Calculated properties

| formula | space group | case | functional | remark | result |
|---|---|---|---|---|---|
| Hf5Ti2C7 | P-1 | B substitutional on C (site 2 of 4), on 1 of 14 sublattice sites | MS-PBEl | - | density of states within about 0.4 eV of the Fermi level 0.167 states/eV per atom |
| Hf8Ni6CuAu | Cm | - | DFT-HSE06 | - | density of states within about 0.4 eV of the Fermi level 0.483 states/eV per atom |
| AgCuIn2Se4 | I-42m | - | PET-OMAD-S (machine-learned potential) | - | volume 25.6 Å³ per atom |
| Cu2InAlS2Se2 | C2 | (100) surface, 13.8 Å film | r2SCAN+SOC | doubtful: it includes the strain energy of another functional's geometry | surface energy 0.95 J/m² |